Calculated properties

## Bi3SbSeTe5 [R3m, No. 160], biaxially strained by +3% in the (0001) plane
GFN1-xTB (tight binding) results
energy relative to the unstrained cell: 10.10 meV/atom
mean in-plane stress, positive in tension: 1.813 GPa